1. the aqueous cleavage of the Si-Si bond of SiH3-SiH3 (a cluster model of silicon) by water (helped by H3PO4), 3 further explicit waters, etchant at 1 mol/L, direct path with no adduct: r2SCAN-D4/SMD//B3LYP-D4 (remark: this method missed its lab check) largest free energy barrier at 25 °C measured from the reactants or any preceding minimum 138.4 kJ/mol, log10(k_Eyring/s⁻¹) per bond at 25 °C with 1 mol/L etchant -11.5
2. aqueous-phase Si–N bond breaking by H3PO4 in silicon nitride modeled by the Si(OH)3-NHSiH3 cluster, associative pathway, 3 additional explicit waters, etchant concentration 1 mol/L: ωB97M-V/C-PCM//B3LYP-D4 (remark: this method missed its lab check; ωB97M-V's Si-N barriers are far below those from measured etch rates) largest free energy barrier at 25 °C measured from the reactants or any preceding minimum 39.8 kJ/mol, log10(k_Eyring/s⁻¹) per bond at 25 °C with 1 mol/L etchant 5.8
3. aqueous cleavage of the Si-O bond of Si(CH3)(OH)2-OSiH3 (a cluster model of a low-k organosilicate) by NH2OH (by its O), associative pathway, 3 additional explicit waters, etchant concentration 1 mol/L: r2SCAN-D4/SMD//B3LYP-D4 (remark: this method missed its lab check) largest free energy barrier at 25 °C measured from the reactants or any preceding minimum 86.1 kJ/mol, log10(k_Eyring/s⁻¹) per bond at 25 °C with 1 mol/L etchant -2.3
4. aqueous-phase Si–Si bond scission by water (aided by H3PO4) in the Si(OH)3-SiH3 cluster model of Si, associative pathway, 3 additional explicit waters, etchant concentration 1 mol/L: ωB97M-V/SMD//B3LYP-D4 (remark: this method missed its lab check) largest free energy barrier at 25 °C measured from the reactants or any preceding minimum 100.8 kJ/mol, log10(k_Eyring/s⁻¹) per bond at 25 °C with 1 mol/L etchant -4.9, log_10 of the per-bond second-order Eyring rate constant (M⁻¹ s⁻¹) at 25 °C in the dilute limit -4.9
5. NH3-assisted hydrolysis of the Si–O bond in the SiO2 cluster model Si(OH)F2-OSiH3 in aqueous solution, associative pathway, 3 additional explicit waters, etchant concentration 1 mol/L: PBE0-D3(BJ)/SMD//B3LYP-D4 (remark: this method missed its lab check) largest free energy barrier at 25 °C measured from the reactants or any preceding minimum 55.6 kJ/mol, log10(k_Eyring/s⁻¹) per bond at 25 °C with 1 mol/L etchant 3.1
6. the aqueous cleavage of the B-F bond of [B(OH)2F-F]⁻ by water (helped by HF), 3 further explicit waters, etchant at 1 mol/L, dissociative path: PBE0-D3(BJ)/SMD//B3LYP-D4 (remark: this method missed its lab check) largest free energy barrier at 25 °C measured from the reactants or any preceding minimum 59.0 kJ/mol, log10(k_Eyring/s⁻¹) per bond at 25 °C with 1 mol/L etchant 2.5
7. reaction of aqueous HF with SiH2(GeH3)-H (a cluster model of SiGe) that breaks the Si-H bond, associative pathway, 3 additional explicit waters, etchant concentration 1 mol/L: r2SCAN-D4/SMD//B3LYP-D4 (remark: this method missed its lab check) largest free energy barrier at 25 °C measured from the reactants or any preceding minimum 70.6 kJ/mol, log10(k_Eyring/s⁻¹) per bond at 25 °C with 1 mol/L etchant 0.4
8. the aqueous oxidation of the Si-Si bond of Si(OH)2-Si on an edge of a ten-atom cage cut from silicon and capped with H, as on a (100) face (a cluster model of silicon) by H2O2, 3 further explicit waters, etchant at 1 mol/L, an alternative to the lowest path found, multistep oxidation: PBE0-D3(BJ)/SMD//B3LYP-D4 (remark: this method missed its lab check) largest free energy barrier at 25 °C measured from the reactants or any preceding minimum 74.4 kJ/mol
9. breaking of the Si-N bond by F⁻(aq) in silicon nitride modeled as the cluster Si(NH2)2F-NHSiH3, associative pathway, 4 additional explicit waters, etchant concentration 1 mol/L: ωB97M-V/C-PCM//B3LYP-D4 (remark: this method missed its lab check; probably overstates the barrier, as another protonated group would leave first; ωB97M-V's Si-N barriers are far below those from measured etch rates) largest free energy barrier at 25 °C measured from the reactants or any preceding minimum 77.0 kJ/mol, log10(k_Eyring/s⁻¹) per bond at 25 °C with 1 mol/L etchant -0.7
10. H3PO4-induced splitting of Si(OH)2F-OSiH3 (SiO2 model cluster) at its Si–O bond with H3O⁺ as co-reactant under aqueous conditions, 3 additional explicit water molecules, 1 M preassociated etchant, alternative associative pathway, not the lowest path found: LC-ωPBE-D3(BJ)/SMD//B3LYP-D4 (remark: this method missed its lab check) largest free energy barrier at 25 °C measured from the reactants or any preceding minimum 63.5 kJ/mol
11. Ge–Ge bond cleavage by water in the Ge cluster model GeH(OH)2-GeH3 in the aqueous phase, microsolvated by 3 additional waters, in pure water, direct adduct-free channel: PBE0-D3(BJ)/SMD//B3LYP-D4 (remark: this method missed its lab check; ωB97M-V's barriers for Ge and SiGe are far above those from measured etch rates) largest free energy barrier at 25 °C measured from the reactants or any preceding minimum 139.5 kJ/mol, log10 of the reaction rate per bond in 1/s from the Eyring equation for pure water at 25 °C -11.6
12. H3PO4-assisted hydrolysis of the Si–O bond in the SiO2 cluster model Si(OH)3-OSi(OH)3 in aqueous solution, 3 extra explicit H2O, [etchant] = 1 M, associative alternative to the lowest pathway found: LC-ωPBE-D3(BJ)/SMD//B3LYP-D4 (remark: this method missed its lab check) largest free energy barrier at 25 °C measured from the reactants or any preceding minimum 88.3 kJ/mol
13. the aqueous cleavage of the Si-N bond of SiF3-NHSiH3 (a cluster model of silicon nitride) by HCl, 3 further explicit waters, etchant at 1 mol/L, its parts already together, associative path: r2SCAN-D4/SMD//B3LYP-D4 (remark: this method missed its lab check; ωB97M-V's Si-N barriers are far below those from measured etch rates) activation free energy at 25 °C (largest rise from the reactants or any earlier minimum, on or off the pathway) 65.6 kJ/mol, log10 of the Eyring rate constant per bond (s⁻¹) at 25 °C and 1 M preassociated etchant 1.3
14. aqueous cleavage of the Si-Cl bond of Si(OSiH3)(OH)2-Cl (a cluster model of SiO2 with leftover Cl) by water (helped by HF), associative pathway, 3 additional explicit waters, etchant concentration 1 mol/L: ωB97M-V/SMD//B3LYP-D4 (remark: this method missed its lab check) largest free energy barrier at 25 °C measured from the reactants or any preceding minimum 45.1 kJ/mol, log10(k_Eyring/s⁻¹) per bond at 25 °C with 1 mol/L etchant 4.9, log_10 of the per-bond second-order Eyring rate constant (M⁻¹ s⁻¹) at 25 °C in the dilute limit 4.9
15. silicon oxidation by aqueous Cl2 in the cluster approximation (Si-Si bond of Si(SiH3)F2-SiH3), reactants plus 3 explicit H2O, etchant conc. 1 M, multistep oxidative route: DLPNO-CCSD(T)/CBS//B3LYP-D4 plus ωB97M-V/SMD solvation (remark: this method missed its lab check) largest free energy barrier at 25 °C measured from the reactants or any preceding minimum 81.1 kJ/mol, log10(k_Eyring/s⁻¹) per bond at 25 °C with 1 mol/L etchant -1.4
16. H3PO4-mediated splitting of the Y–O bond in the Y(OH)2(H2O)-OSi(OH)3 cluster model of yttrium silicate in aqueous media, 3 extra explicit H2O, [etchant] = 1 M, incoming ligand coordinates to the metal first: PBE0-D3(BJ)/SMD//B3LYP-D4 (remark: this method missed its lab check; rough, as its top isn't a saddle; the metal has fewer neighbors than in many solids, so may react far more easily than its film; the metal may hold too few waters; ωB97M-V's barriers on metals are below measured ones; forms with a further bridge, which can be much lower, were left out) activation free energy at 25 °C (largest rise from the reactants or any earlier minimum, on or off the pathway) 39.6 kJ/mol, log10(k_Eyring/s⁻¹) per bond at 25 °C with 1 mol/L etchant 5.9